Calculated properties

When the lead hafnium selenide Pb2HfSe4 (space group #139) is calculated with DFT-r2SCAN, the formation energy from the elements is -0.81 eV/atom.
We ran DFT-PBEsol on TaTi3V6W2 (space group R-3m) (R-3m order with 38% unlike pairs) and found that its formation energy from the elements is -0.01 eV/atom.
We ran DFT-PBEsol on the Ir-Pt-Cu compound Ir2Pt3Cu2 (space group #160) and found that its formation energy from the elements is 0.05 eV/atom.
We ran PET-MAD-S 1.6 (machine-learned potential) on A15 AlV3 and found that its formation energy from the elements is -0.17 eV/atom.
When the Ta-Au compound TaAu3 (space group #187) is calculated with PET-OMat-S (machine-learned potential), the formation energy from the elements is -0.04 eV/atom.
When the Ta-Cu compound TaCu2 (space group #139) is calculated with DFT-HSE06, the formation energy from the elements is 0.17 eV/atom.
When Sn3TiS7Te (space group #156) is calculated with PET-MAD-S 1.6 (machine-learned potential) (remark: doubtful: it includes the strain energy of another functional's geometry), the formation energy from the elements is -0.67 eV/atom.
When the Hf-Mn compound Hf5Mn3 (space group #123) is calculated with DFT-r2SCAN (remark: doubtful: a missing or small moment may come from starting with too little spin, or none), the formation energy from the elements is 0.04 eV/atom.
When Sc5Sb4S (space group #87) is calculated with r²SCAN+SOC (remark: doubtful: it includes the strain energy of another functional's geometry), the formation energy from the elements is -1.30 eV/atom.
When the copper gallium titanium sulfide Cu2GaTiS4 (space group #82) is calculated with DFT-r2SCAN, the formation energy from the elements is -0.85 eV/atom.
We ran DFT-r2SCAN on TiPdGe (space group P-6m2) and found that its formation energy from the elements is -0.66 eV/atom.
When In2Ga4Te3S3 (space group Cm) is calculated with r²SCAN+D3(BJ), the formation energy from the elements is -0.55 eV/atom.
We ran PET-OMAD-S (machine-learned potential) on La4AgAuSi4 (space group Cm) and found that its formation energy from the elements is -0.77 eV/atom.
When TiCo2 (space group I41/amd) is calculated with DFT-r2SCAN (remark: doubtful), the formation energy from the elements is -0.20 eV/atom.
When the silver tin antimonide AgSn2Sb (space group #123) is calculated with MACE-MPA-0 (machine-learned potential), the formation energy from the elements is 0.10 eV/atom.
We ran DFT-PBEsol on the hafnium tantalum nitride Hf3TaN (space group #221) and found that its formation energy from the elements is -0.78 eV/atom.
We ran DFT-r2SCAN on Pt2NiSn (space group P4/mmm) and found that its formation energy from the elements is -0.35 eV/atom.
When MgSnH6 (space group R-3) is calculated with DFT-r2SCAN, the formation energy from the elements is 0.16 eV/atom.
When the lithium indium gallium selenide Li2InGaSe4 (space group #121) is calculated with optB88-vdW (remark: doubtful: it includes the strain energy of another functional's geometry), the formation energy from the elements is -0.78 eV/atom.
When Pt2PdSbTe (space group #11) is calculated with SCAN (remark: doubtful: it includes the strain energy of another functional's geometry), the formation energy from the elements is -0.34 eV/atom.
When Mg8Si3GeO16 (space group #6) is calculated with revTPSS (remark: doubtful: it includes the strain energy of another functional's geometry), the formation energy from the elements is -2.75 eV/atom.
We ran DFT-PBEsol on the strontium lead tin oxide SrPbSn2O6 (space group #125) and found that its formation energy from the elements is -1.92 eV/atom.
When the Lu-Sc-Ru-Ni compound LuSc3Ru6Ni2 (space group #160) is calculated with DFT-r2SCAN, the formation energy from the elements is -0.43 eV/atom.
We ran PET-OMat-S (machine-learned potential) on the Sr-Ca-Mg-In compound SrCaMgIn7 (space group #115) and found that its formation energy from the elements is -0.27 eV/atom.